Relaxed structures from a DFT study of Mo on Si's site at the perfect 60° dislocation in Si (Fd-3m)

They can include metastable forms and reference structures, such as a clean host or a free molecule. Learned potentials proposed many of the starting structures, and made any amorphous part.

The defect in the dipole's cell (MoSi575), relaxed in r2SCAN:
576
Lattice="18.2425 -18.9558 -1.0481 21.6862 18.9558 0.6063 0 0 15.3992" pbc="T T T"
Si 17.631 -2.76 -0.056
Si 23.865 -0.346 -0.144
Si 26.003 0.521 -0.118
Si 19.807 -16.198 0.003
Si 22.098 -15.401 0.018
Si 15.48 -3.599 0.007
Si 22.132 -3.53 -0.023
Si 24.347 -2.697 0.004
Si 15.444 -15.433 0.057
Si 15.623 -13.082 0.123
Si 22.268 -13.032 0.068
Si 24.544 -12.269 0.113
Si 17.832 -12.248 0.081
Si 17.886 -9.886 0.101
Si 24.592 -9.873 0.112
Si 20.1 -9.076 0.081
Si 13.49 -6.839 0.138
Si 20.057 -6.709 0.052
Si 26.844 -6.644 0.133
Si 15.634 -5.952 0.082
Si 22.271 -5.903 0.056
Si 11.295 -3.188 0.141
Si 13.519 -9.157 0.158
Si 26.848 -9.072 0.174
Si 29.097 -5.759 0.203
Si 29.102 -3.306 0.169
Si 11.316 -9.894 0.32
Si 10.894 -0.937 0.329
Si 31.533 -2.637 0.365
Si 9.119 -6.161 0.467
Si 38.782 -0.423 0.507
Si 32.192 -0.324 0.468
Si 34.469 0.398 0.52
Si 6.91 -6.815 0.579
Si 9.14 -3.872 0.578
Si 34.898 2.738 0.709
Si 30.652 3.832 0.673
Si 4.989 -2.747 0.751
Si 33.005 6.758 0.857
Si 5.431 -0.411 0.965
Si 7.708 0.309 1.037
Si 1.133 0.414 0.968
Si 30.79 6.105 0.975
Si 8.399 2.619 1.134
Si 28.586 9.826 1.106
Si 28.451 3.012 1.243
Si 10.847 3.288 1.346
Si 10.843 5.743 1.302
Si 26.433 6.748 1.279
Si 13.087 9.059 1.323
Si 26.398 9.084 1.263
Si 24.297 13.074 1.345
Si 24.626 3.573 1.387
Si 17.685 5.91 1.44
Si 24.286 5.912 1.405
Si 13.097 6.632 1.367
Si 19.896 6.709 1.436
Si 19.836 9.072 1.404
Si 15.343 9.86 1.38
Si 22.045 9.878 1.375
Si 22.093 12.238 1.393
Si 15.388 12.256 1.378
Si 17.662 13.02 1.414
Si 24.454 15.424 1.415
Si 29.049 0.808 1.465
Si 15.641 2.725 1.504
Si 22.431 2.762 1.51
Si 17.854 3.546 1.523
Si 17.826 15.389 1.462
Si 20.111 16.189 1.472
Si 13.981 -0.458 1.678
Si 20.549 -0.402 1.744
Si 16.121 0.387 1.672
Si 27.127 -0.352 1.839
Si 22.726 0.416 1.761
Si 18.736 -15.399 1.937
Si 18.765 -3.562 1.885
Si 14.378 -2.81 1.926
Si 20.951 -2.75 1.879
Si 16.494 -16.236 1.955
Si 18.918 -13.039 1.995
Si 21.159 -12.238 1.994
Si 21.213 -9.871 2.005
Si 16.782 -9.098 2.028
Si 23.451 -9.082 2.026
Si 16.734 -6.743 2.007
Si 23.415 -6.703 1.993
Si 18.921 -5.924 1.968
Si 25.648 -5.892 2.036
Si 12.365 -3.91 2.045
Si 25.539 -3.511 1.963
Si 27.78 -2.645 2.037
Si 14.557 -12.266 2.052
Si 14.594 -9.928 2.081
Si 27.973 -9.921 2.119
Si 12.43 -6.193 2.116
Si 30.229 -6.622 2.151
Si 10.225 -9.17 2.289
Si 32.519 -5.884 2.254
Si 32.641 -3.497 2.292
Si 34.985 -2.762 2.349
Si 10.224 -6.869 2.355
Si 35.485 -0.429 2.436
Si 31.204 0.659 2.359
Si 5.865 -5.982 2.531
Si 8.125 -2.96 2.539
Si 37.755 0.38 2.451
Si 5.939 -3.651 2.636
Si 31.573 2.947 2.649
Si 33.821 3.627 2.607
Si 10.847 -0.9 2.775
Si 34.031 5.945 2.756
Si 2.181 -0.393 2.893
Si 4.472 0.406 2.932
Si 8.567 -0.676 2.954
Si 4.946 2.743 2.991
Si 29.697 6.813 2.951
Si 29.689 9.117 3.011
Si 7.296 3.465 3.06
Si 7.417 5.857 3.095
Si 27.532 6.037 3.213
Si 9.708 6.598 3.203
Si 11.963 9.9 3.232
Si 25.315 9.904 3.192
Si 25.347 12.239 3.237
Si 12.159 2.624 3.327
Si 27.642 3.72 3.331
Si 14.291 5.875 3.314
Si 23.188 6.722 3.323
Si 16.483 9.069 3.314
Si 23.136 9.076 3.288
Si 18.72 9.859 3.328
Si 18.771 12.227 3.336
Si 21.01 13.03 3.328
Si 25.557 2.787 3.422
Si 14.41 3.492 3.392
Si 21.244 3.558 3.424
Si 21.011 5.912 3.368
Si 16.527 6.689 3.351
Si 21.185 15.391 3.386
Si 23.428 16.226 3.366
Si 12.693 0.303 3.506
Si 19.044 2.753 3.456
Si 17.23 -0.419 3.641
Si 19.395 0.404 3.639
Si 23.904 -0.394 3.721
Si 26.063 0.474 3.747
Si 22.109 -3.555 3.828
Si 17.642 -2.763 3.801
Si 19.806 -16.196 3.851
Si 15.403 -15.43 3.866
Si 22.093 -15.395 3.867
Si 22.265 -13.029 3.917
Si 17.825 -12.253 3.926
Si 17.877 -9.892 3.947
Si 20.092 -9.086 3.927
Si 20.046 -6.72 3.899
Si 15.64 -5.955 3.939
Si 22.259 -5.923 3.904
Si 15.493 -3.599 3.852
Si 11.223 -3 3.855
Si 24.323 -2.742 3.858
Si 15.611 -13.078 3.957
Si 24.541 -12.267 3.96
Si 24.588 -9.874 3.961
Si 13.536 -9.182 4.044
Si 26.846 -9.077 4.025
Si 13.51 -6.871 4.043
Si 26.837 -6.653 3.984
Si 29.081 -3.321 4.011
Si 29.09 -5.769 4.051
Si 11.329 -9.903 4.183
Si 31.51 -2.654 4.205
Si 9.134 -6.099 4.309
Si 32.1 -0.329 4.276
Si 34.413 0.403 4.342
Si 6.921 -6.761 4.431
Si 9.137 -3.801 4.406
Si 38.796 -0.43 4.363
Si 34.835 2.747 4.506
Si 5.016 -2.755 4.61
Si 30.767 3.786 4.727
Si 33 6.745 4.72
Si 1.124 0.419 4.813
Si 30.787 6.083 4.84
Si 5.531 -0.427 4.852
Si 7.877 0.286 4.972
Si 8.434 2.623 4.993
Si 28.596 9.887 4.962
Si 26.42 6.86 5.108
Si 26.39 9.168 5.109
Si 10.865 3.297 5.206
Si 10.85 5.747 5.157
Si 24.295 5.94 5.242
Si 13.103 6.633 5.22
Si 13.089 9.058 5.176
Si 15.346 9.856 5.233
Si 22.049 9.878 5.22
Si 15.393 12.248 5.232
Si 22.097 12.238 5.241
Si 24.309 13.059 5.188
Si 15.639 2.727 5.347
Si 28.698 2.986 5.306
Si 24.457 3.586 5.339
Si 17.68 5.907 5.292
Si 19.891 6.704 5.289
Si 19.838 9.07 5.252
Si 17.665 13.014 5.266
Si 17.833 15.38 5.313
Si 24.472 15.415 5.268
Si 20.114 16.184 5.321
Si 22.312 2.754 5.396
Si 17.863 3.541 5.367
Si 13.851 -0.499 5.503
Si 16.02 0.378 5.509
Si 20.549 -0.413 5.581
Si 22.708 0.411 5.585
Si 18.764 -3.57 5.741
Si 20.946 -2.76 5.733
Si 27.237 -0.32 5.727
Si 16.464 -16.229 5.78
Si 18.719 -15.401 5.777
Si 18.912 -13.041 5.842
Si 21.155 -12.241 5.844
Si 23.413 -6.704 5.844
Si 18.929 -5.929 5.821
Si 12.296 -3.734 5.809
Si 25.54 -3.507 5.816
Si 14.384 -2.808 5.765
Si 14.583 -12.274 5.91
Si 14.623 -9.948 5.945
Si 21.208 -9.872 5.856
Si 16.795 -9.095 5.882
Si 23.449 -9.085 5.877
Si 16.745 -6.74 5.86
Si 12.387 -6.06 5.933
Si 25.649 -5.89 5.888
Si 27.788 -2.638 5.887
Si 27.973 -9.918 5.97
Si 30.228 -6.619 6.001
Si 10.236 -9.141 6.131
Si 32.519 -5.88 6.1
Si 32.641 -3.492 6.135
Si 10.221 -6.839 6.196
Si 34.984 -2.759 6.19
Si 35.468 -0.422 6.259
Si 37.746 0.384 6.287
Si 31.354 0.649 6.253
Si 5.882 -5.958 6.395
Si 8.188 -2.95 6.415
Si 29.076 0.905 6.424
Si 5.983 -3.628 6.505
Si 33.977 3.626 6.511
Si 31.794 2.937 6.591
Si 34.062 5.952 6.612
Si 2.159 -0.396 6.725
Si 4.432 0.412 6.743
Si 4.944 2.745 6.831
Si 29.702 6.854 6.794
Si 8.771 -0.726 6.914
Si 7.296 3.477 6.9
Si 7.416 5.865 6.94
Si 29.697 9.153 6.856
Si 27.496 6.187 7.036
Si 27.564 3.908 7.115
Si 9.707 6.603 7.052
Si 23.14 9.089 7.14
Si 11.963 9.902 7.082
Si 25.317 9.93 7.061
Si 25.358 12.261 7.1
Si 12.169 2.595 7.188
Si 14.419 3.484 7.248
Si 14.29 5.868 7.169
Si 21.019 5.917 7.22
Si 16.525 6.684 7.206
Si 23.2 6.736 7.169
Si 16.483 9.064 7.167
Si 18.721 9.854 7.178
Si 18.77 12.223 7.189
Si 21.009 13.026 7.177
Si 21.179 15.387 7.235
Si 23.418 16.219 7.205
Si 19.016 2.75 7.327
Si 25.565 2.798 7.272
Si 21.2 3.559 7.317
Si 12.761 0.28 7.433
Si 17.229 -0.415 7.461
Si 19.406 0.403 7.478
Si 17.633 -2.758 7.647
Si 23.826 -0.395 7.55
Si 25.964 0.449 7.558
Si 19.8 -16.2 7.692
Si 15.466 -15.433 7.748
Si 22.093 -15.403 7.713
Si 15.483 -3.593 7.709
Si 22.111 -3.555 7.68
Si 24.319 -2.733 7.706
Si 15.627 -13.082 7.82
Si 22.266 -13.034 7.767
Si 24.542 -12.271 7.812
Si 17.833 -12.249 7.78
Si 17.883 -9.889 7.802
Si 24.59 -9.874 7.813
Si 20.096 -9.083 7.782
Si 13.5 -6.828 7.839
Si 20.048 -6.719 7.754
Si 26.842 -6.646 7.835
Si 15.643 -5.947 7.785
Si 22.26 -5.922 7.757
Si 11.302 -3.175 7.841
Si 13.538 -9.146 7.864
Si 26.847 -9.073 7.876
Si 29.095 -5.757 7.901
Si 29.096 -3.302 7.863
Si 11.339 -9.875 8.026
Si 10.895 -0.927 8.032
Si 31.537 -2.639 8.056
Si 9.128 -6.139 8.172
Si 38.78 -0.423 8.217
Si 32.216 -0.331 8.168
Si 34.489 0.39 8.218
Si 6.914 -6.78 8.292
Si 9.146 -3.855 8.282
Si 34.934 2.726 8.398
Si 4.99 -2.75 8.45
Si 30.777 3.851 8.552
Si 33.02 6.776 8.56
Si 5.431 -0.413 8.665
Si 7.708 0.307 8.737
Si 1.133 0.411 8.671
Si 30.807 6.135 8.676
Si 8.4 2.618 8.833
Si 28.594 9.872 8.82
Si 29.028 0.975 8.874
Si 10.85 3.289 9.046
Si 10.843 5.743 9.003
Si 26.419 6.862 8.997
Si 13.088 9.058 9.026
Si 26.385 9.169 8.981
Si 24.3 13.069 9.041
Si 28.617 3.228 9.052
Si 17.688 5.911 9.144
Si 24.296 5.948 9.094
Si 13.098 6.632 9.069
Si 19.899 6.707 9.142
Si 19.838 9.071 9.105
Si 15.345 9.859 9.083
Si 22.046 9.879 9.073
Si 22.094 12.239 9.092
Si 15.39 12.254 9.083
Si 17.664 13.02 9.116
Si 24.455 15.42 9.113
Si 15.651 2.728 9.213
Si 17.868 3.548 9.241
Si 24.486 3.601 9.199
Si 17.827 15.39 9.165
Si 20.113 16.189 9.173
Si 22.339 2.758 9.264
Si 13.983 -0.454 9.383
Si 16.124 0.389 9.378
Si 20.561 -0.403 9.451
Si 27.203 -0.268 9.509
Si 22.74 0.418 9.473
Si 18.747 -15.398 9.635
Si 18.766 -3.561 9.589
Si 14.382 -2.805 9.63
Si 20.952 -2.751 9.584
Si 16.51 -16.238 9.653
Si 18.922 -13.037 9.694
Si 21.162 -12.235 9.693
Si 21.218 -9.866 9.706
Si 16.79 -9.094 9.733
Si 23.456 -9.074 9.727
Si 16.738 -6.741 9.712
Si 23.424 -6.691 9.694
Si 18.924 -5.922 9.672
Si 25.658 -5.871 9.736
Si 12.369 -3.902 9.746
Si 25.556 -3.481 9.663
Si 27.796 -2.588 9.726
Si 14.572 -12.259 9.754
Si 14.605 -9.924 9.787
Si 27.972 -9.919 9.82
Si 12.438 -6.184 9.817
Si 30.227 -6.616 9.852
Si 10.239 -9.151 9.989
Si 32.516 -5.877 9.955
Si 32.633 -3.488 9.994
Si 31.138 0.707 9.974
Si 10.233 -6.854 10.058
Si 34.978 -2.76 10.05
Si 5.863 -5.97 10.245
Si 8.125 -2.955 10.244
Si 35.462 -0.425 10.156
Si 37.743 0.382 10.161
Si 5.938 -3.642 10.344
Si 33.956 3.617 10.341
Si 31.76 2.926 10.396
Si 34.054 5.943 10.449
Si 10.847 -0.898 10.479
Si 2.181 -0.395 10.596
Si 4.471 0.405 10.633
Si 29.72 6.852 10.649
Si 8.567 -0.673 10.658
Si 4.941 2.743 10.689
Si 29.703 9.148 10.716
Si 7.293 3.464 10.759
Si 7.416 5.857 10.795
Si 27.528 6.178 10.918
Si 9.707 6.599 10.903
Si 11.962 9.904 10.931
Si 25.3 9.937 10.915
Si 12.158 2.623 11.028
Si 14.292 5.874 11.015
Si 23.2 6.733 11.024
Si 16.484 9.069 11.017
Si 23.132 9.085 10.993
Si 18.721 9.859 11.029
Si 18.771 12.228 11.038
Si 25.341 12.263 10.953
Si 21.011 13.03 11.029
Si 25.611 2.853 11.147
Si 14.409 3.492 11.095
Si 27.65 3.896 11.101
Si 21.022 5.915 11.075
Si 16.527 6.688 11.055
Si 21.185 15.392 11.087
Si 23.429 16.223 11.066
Si 12.692 0.303 11.209
Si 19.053 2.755 11.195
Si 21.255 3.563 11.198
Si 17.238 -0.419 11.344
Si 19.406 0.405 11.347
Si 23.984 -0.341 11.422
Si 22.134 -3.528 11.529
Si 17.641 -2.763 11.505
Si 26.172 0.545 11.461
Si 19.807 -16.195 11.554
Si 15.459 -15.433 11.584
Si 22.093 -15.394 11.568
Si 22.266 -13.027 11.618
Si 17.835 -12.248 11.628
Si 17.888 -9.885 11.649
Si 20.102 -9.075 11.629
Si 20.059 -6.707 11.6
Si 15.636 -5.959 11.642
Si 22.274 -5.901 11.605
Si 15.493 -3.603 11.555
Si 11.221 -3.001 11.556
Si 24.352 -2.7 11.558
Si 15.624 -13.076 11.66
Si 24.541 -12.264 11.661
Si 24.591 -9.869 11.661
Si 13.526 -9.193 11.746
Si 26.847 -9.069 11.725
Si 13.505 -6.881 11.745
Si 26.841 -6.641 11.684
Si 29.088 -5.753 11.749
Si 29.084 -3.298 11.708
Si 11.317 -9.929 11.879
Si 31.493 -2.63 11.901
Si 9.133 -6.1 12.011
Si 31.969 -0.277 11.958
Si 34.344 0.413 12.047
Si 6.922 -6.76 12.142
Si 9.136 -3.801 12.11
Si 38.79 -0.428 12.067
Si 34.919 2.732 12.231
Si 5.013 -2.75 12.316
Si 28.822 2.256 12.296
Si 30.726 3.716 12.386
Si 32.998 6.717 12.408
Si 1.121 0.419 12.515
Si 30.787 6.018 12.509
Si 5.531 -0.424 12.555
Si 7.877 0.287 12.674
Si 8.43 2.624 12.693
Si 28.587 9.886 12.663
Si 26.379 9.195 12.831
Si 10.86 3.296 12.904
Si 10.848 5.747 12.856
Si 24.315 5.95 12.943
Si 13.101 6.634 12.919
Si 26.433 6.89 12.852
Si 13.088 9.06 12.875
Si 15.344 9.859 12.932
Si 22.046 9.879 12.927
Si 22.094 12.24 12.945
Si 15.39 12.252 12.932
Si 24.304 13.066 12.903
Si 17.682 5.904 12.994
Si 19.894 6.705 12.992
Si 19.836 9.07 12.955
Si 17.663 13.017 12.966
Si 17.828 15.383 13.015
Si 24.469 15.421 12.976
Si 20.11 16.186 13.022
Si 15.628 2.72 13.053
Si 22.438 2.783 13.15
Si 17.85 3.537 13.081
Si 24.626 3.615 13.129
Si 13.844 -0.514 13.202
Si 16.014 0.369 13.208
Si 20.583 -0.392 13.28
Si 22.753 0.433 13.286
Si 18.777 -3.558 13.441
Si 20.962 -2.742 13.431
Si 16.483 -16.231 13.505
Si 18.732 -15.399 13.49
Si 18.918 -13.037 13.546
Si 21.161 -12.234 13.546
Si 23.429 -6.683 13.544
Si 18.936 -5.918 13.521
Si 12.278 -3.766 13.509
Si 25.574 -3.461 13.515
Si 14.368 -2.829 13.465
Si 27.302 -0.246 13.485
Si 14.59 -12.268 13.609
Si 14.626 -9.945 13.645
Si 21.218 -9.862 13.556
Si 16.799 -9.089 13.581
Si 23.459 -9.07 13.578
Si 16.751 -6.734 13.56
Si 12.357 -6.102 13.633
Si 25.666 -5.858 13.588
Si 27.828 -2.581 13.598
Si 27.973 -9.916 13.668
Si 30.227 -6.613 13.698
Si 10.17 -9.23 13.823
Si 32.515 -5.869 13.797
Si 32.631 -3.476 13.831
Si 10.182 -6.906 13.891
Si 34.976 -2.754 13.891
Si 35.435 -0.414 13.952
Si 37.729 0.387 13.985
Si 31.263 0.69 13.991
Si 5.878 -5.959 14.099
Si 8.185 -2.952 14.117
Si 5.981 -3.628 14.208
Si 31.834 2.936 14.237
Si 34.011 3.642 14.19
Mo 28.554 3.728 14.298
Si 34.07 5.96 14.308
Si 2.161 -0.392 14.424
Si 4.433 0.416 14.443
Si 29.005 1.075 14.448
Si 4.944 2.748 14.532
Si 29.624 6.648 14.466
Si 29.614 9.013 14.535
Si 8.769 -0.728 14.615
Si 7.295 3.479 14.6
Si 7.416 5.867 14.64
Si 27.369 5.849 14.716
Si 9.707 6.605 14.751
Si 23.137 9.083 14.844
Si 11.962 9.907 14.779
Si 25.313 9.927 14.783
Si 25.355 12.26 14.813
Si 12.159 2.59 14.885
Si 14.405 3.481 14.946
Si 14.287 5.866 14.866
Si 21.027 5.916 14.92
Si 16.522 6.684 14.903
Si 23.21 6.73 14.874
Si 16.48 9.065 14.865
Si 18.717 9.856 14.879
Si 18.768 12.224 14.888
Si 21.006 13.027 14.879
Si 21.177 15.388 14.935
Si 23.414 16.226 14.909
Si 19.031 2.75 15.023
Si 26.111 2.943 14.957
Si 21.223 3.558 15.015
Si 12.756 0.274 15.129
Si 17.23 -0.417 15.155
Si 19.409 0.403 15.169
